Task: estimate the HSE result for Hg substituting for Al in In2GaAlP4 in I-42m (1 in 4).
Answer: calculated largest Eg near the Fermi energy 1.814 eV and calculated ε(lowest unoccupied) − ε(highest occupied) 0.000 eV
Experiment gives undoped Al0.25Ga0.25In0.5P (alloy, F-43m) a band gap of 2.25 eV (disordered alloy, at direct-indirect crossover composition).

Task: estimate the MACE-MPA-0 (machine-learned potential) result for Nb₄AlB in P4/mcc.
Answer: E_form -0.36 eV per atom